Computed values

compound, symmetry, method, result
Au3GaSn, P21/m, r2SCAN meta-GGA, density of states at the Fermi energy including spin-orbit interaction 0.34 per eV per atom
LaRh3P2, C2/m, r2SCAN meta-GGA, plasma frequency 2.10 eV; rms band velocity at the Fermi level 2.91 ×10⁵ m/s; ρ_0λ product 36.3 ×10⁻¹⁶ Ω m²; minimum plasma energy ħω_p 1.37 eV; largest intraband plasma frequency 2.39 eV; product of bulk resistivity and mean free path (ρ_0λ) along the optimal axis 27.5 ×10⁻¹⁶ Ω m²